Compound  Space group  System  Functional  Result  observed
NaMn$_3$O$_6$F  R$\bar{3}$  -  DFT (r2SCAN)  net magnetic moment μ 0.82 μB/atom  -
WV$_2$O$_6$  P4$_2$/mnm  -  PBE+U  a-axis lattice constant 4.690 Å; cell length c 9.214 Å  a = 4.621, c = 8.886 Å (trirutile)
Sc3AlN4  Cmmm  -1.6% biaxial strain in the (001) plane  DFT (PBEsol)  longest center-to-vertex distance in the Sc coordination polyhedron 2.230 Å; strain along the (001) plane normal 0.822 %  -
CsCoTe$_2$O$_8$  C2/m  -  PBE+U  formation enthalpy -1.36 eV/atom  -